When scheelite-type ZrGeO₄ is calculated with Boltzmann equation in r2SCAN, the average lattice thermal conductivity at 600 K (r2SCAN) is 6.7 W/mK.

When AlVO₄ (space group P1̄, #2) (temperature: 600) is calculated with Boltzmann equation in r2SCAN, the average lattice thermal conductivity at 600 K (r2SCAN) is 4.1 W/mK, the r2SCAN BTE phonon thermal conductivity κ_ph in the direction of poorest heat conduction at 600 K is 3.61 W/mK, the κ_L anisotropy (max/min) at 600 K from the r²SCAN phonon BTE is 1.24, the r2SCAN BTE mode-averaged phonon linewidth normalized by frequency at 600 K is 3.1 % and the proportion of κ_L due to wave-like phonon tunnelling at 600 K (Boltzmann equation, r2SCAN) is 25 %.